Calculated properties

Compound, Space group, Method, Remark, ΔE_mix vs. P4/nmm ZnSe and P4/nmm CdSe [meV per atom]
tetragonal ordered Zn0.5Cd0.5Se, P-4m2, MACE-MPA-0+D3(BJ) (machine-learned potential), doubtful: the cell and its end members may not have kept one structure, 52.25